Simulation summary

[DFT-r2SCAN] trigonal BaSrGa4O8 (P-31m): shear modulus μ = 41.2 GPa, modulus of elasticity in tension = 109 GPa, Poisson coefficient = 0.32, theoretical density = 5.15 g/cm³, K = 100 GPa, universal anisotropy factor A_U = 0.17
[DFT-r2SCAN] tetragonal Nb2PdCu (P4/mmm): shear modulus μ = 54.3 GPa, modulus of elasticity in tension = 149 GPa, Poisson coefficient = 0.37, theoretical density = 9.55 g/cm³, K = 188 GPa, universal anisotropy factor A_U = 10